With r²SCAN, we obtain for Bi substituting for Te (next to 2 Cd and 2 Zn) in CdZn3Se2Te2 (Amm2) (1 in 8) a substitution energy of 2.1 eV.

With PET-OMAD-S (machine-learned potential), we obtain for W-site Nb (next to 6 V and 2 W) in V₃W₅ (#229) (1 in every 20 substituted) a substitution energy of 0.2 eV.